First-principles data

Ta2Rh (I4/mcm) by AM05 -> density of electronic states g(E) within roughly 0.2 eV on either side of the Fermi level 0.721 states/eV per atom